Compound  Space group  Method  Result
BaMg3Sn2  No. 12  r2SCAN  rms vibrational amplitude of Sn in the a direction at 298 K 0.104 Å; Sn rms displacement from equilibrium along b, ⟨u_b²⟩^(1/2), at 298 K 0.105 Å; r.m.s. amplitude of thermal vibration of Sn along the c-axis at T = 298 K 0.108 Å
PaPt3  No. 194  r2SCAN  a-axis plasma energy 3.6 eV; plasma energy along the c axis 3.0 eV